compound; space group; system; theory; calculated smallest direct gap [eV]
Au3Rb2CsBr6; C2/m; lattice parameters set to CsK2Au3Br6 values; MS-B86bl; 3.763
Hf2BiNaO6; Imm2; -; vdW-DF3-opt1; 3.291